Task: estimate the DFT (PBE) result for NaAgAuAs (Amm2, no. 38) (m/n superlattice, m = 1, n = 1).
Answer: mean distance from Ag to its 15 nearest neighbours 3.265 Å